Computed values

crystal	space group	system	observed	theory	effective mass of electrons [m_0]
cubic barium titanate	Pm-3m	shear strain of +1.5% between the [001] and [110] directions	unstrained BaTiO3 (phase not stated): electron mass = 10 m_e (smallest effective mass, slightly oxygen-deficient)	vdW-DF-cx	0.57
Ba2ZrHfO6	P4/mmm	on the lattice of Ba2ZrTiO6	-	PBE	0.47